S2Zr (P-3m1), 1T, uniaxial stress, tensile along [0001], other stress components fully relaxed by r2SCAN+rVV10 -> gap between the layers (at 10% tensile strain) 3.540 Å, gap between the layers (at 12.5% tensile strain) 3.688 Å, gap between the layers (at 15% tensile strain) 3.836 Å
GaS (P63/mmc), β-GaS type, [0001] tension, other stress components relaxed by r2SCAN+rVV10 -> gap between the layers (at 0% tensile strain) 3.202 Å, gap between the layers (at 1% tensile strain) 3.270 Å, gap between the layers (at 1.75% tensile strain) 3.323 Å, gap between the layers (at 2.5% tensile strain) 3.380 Å, gap between the layers (at 3.8% tensile strain) 3.467 Å
Sb2Te3 (R-3m), tetradymite structure, in tension along [0001], other stresses relaxed by r2SCAN+rVV10 -> gap between the layers (at 10% tensile strain) 3.869 Å, gap between the layers (at 12.5% tensile strain) 4.122 Å, gap between the layers (at 15% tensile strain) 4.387 Å
C (P63/mmc), graphite-type structure, uniaxial tension along [0001], all other stress components relaxed by r2SCAN+rVV10 -> gap between the layers (at 0% tensile strain) 3.333 Å, gap between the layers (at 1% tensile strain) 3.367 Å, gap between the layers (at 2.5% tensile strain) 3.417 Å, gap between the layers (at 5% tensile strain) 3.500 Å, gap between the layers (at 7.5% tensile strain) 3.583 Å, gap between the layers (at 10% tensile strain) 3.667 Å